Compound & Space group & Case & Functional & Remark & Result \\
\hline
Cr2ZrS4 & C2/m & (001) surface, 10.8 Å film & r2SCAN meta-GGA & doubtful: it includes the strain energy of another functional's geometry & surface energy 0.37 J m-2 \\
Cd2HgSe2Te & Cm, #8 & (010) surface plane, 8.8 Å film & HSE06 hybrid DFT & - & ionization energy 5.94 eV \\